formula  symmetry  case  functional  remark  result
orthorhombic copper metagermanate  -  -  r²SCAN+D3(BJ)  not the ground state  net magnetic moment μ 0.20 Bohr magnetons per atom
Cd₂SrO₃  P3̄m1, trigonal  -  r2SCAN meta-GGA  -  volumetric mass density 6.952 g/cm3; avg. NN distance rNN 2.414 Å; cell parameter a 3.473 Å; c 8.242 Å; mean distance between the cadmium site and the 6 closest atoms 2.399 Å
BaBO₃  P1, triclinic  pressurized to 1.5 GPa  HISS  -  calculated energy band gap 6.08 eV
CsCuC2  P4/mmm  -  PET-OMat-S (machine-learned potential)  -  lowest ω_opt(Γ) (< 0 if imaginary) 28.95 1/cm
ordered W₀.₅Mo₀.₅S₁.₅Se₀.₅  P3m1, trigonal  pressurized to 4 GPa  r²SCAN+rVV10  -  volume per atom 17.5 Å³ per atom
YAu₂Ge₂  I4/mmm, tetragonal  pressurized to 9 GPa  DFT (PBEsol)  -  volume per atom 18.0 Å³ per atom
YTiCu  P4/nmm, tetragonal  -  MACE-MPA-0 (machine-learned potential)  -  E_f -0.05 eV/atom
In₂AlNAs₂  P3m1, trigonal  -  PET-MAD-S 1.6 (machine-learned potential)  -  elastic stiffness constant C44 29.04 GPa; ν (Hill average) 0.303; empirical-model Hv 5.211 GPa; polycrystalline longitudinal elastic wave velocity vl 4.800 km/s; shear sound speed (polycrystalline) 2.552 km/s; θD from elastic constants 303.2 K
CdGe2Br6  C2/m  -  r²SCAN+rVV10  -  me* 0.49 m₀
MoNi  Pmma  -  DFT (PBEsol)  doubtful  average Fermi velocity 3.245 10⁵ m/s
CdZn4Se3Te2  Imm2  -  DFT (PBEsol)  -  shear sound speed (polycrystalline) 2.030 km/s; θD from elastic constants 229.5 K
Ga₂Al₂N₃As  Cmm2, orthorhombic  -  MS1  -  volume per atom 13.5 Å³ per atom
NaFeS3  R-3  +2% biaxial strain in the (0001) plane  PET-MAD-S 1.6 (machine-learned potential)  doubtful: it relaxed to a cell whose proportions differ from the given one's by over 8%  strain energy 4.108 meV atom⁻¹; average in-plane stress (tensile positive) 1.821 GPa
BaSrCrTaO₆  F4̄3m, cubic  pressurized to 4 GPa  r2SCAN meta-GGA  not the ground state; without LO-TO splitting  highest phonon wavenumber at q = 0 (without LO–TO splitting) 851 1/cm
Cd₅HgS₂Te₄  P3m1, trigonal  -  PET-OMat-S (machine-learned potential)  -  shear modulus (VRH average) 13.49 GPa; Young's modulus (Voigt–Reuss–Hill average) 36.18 GPa; elastic stiffness constant C11 56.11 GPa; elastic stiffness constant C12 30.51 GPa; elastic stiffness constant C13 26.09 GPa; elastic stiffness constant C33 64.17 GPa
CsPbBiBr6  P312  on the lattice of CsPbBiCl6  r2SCAN meta-GGA  -  avg. NN distance rNN 2.934 Å; mean distance between the bromine site and the 2 closest atoms 2.916 Å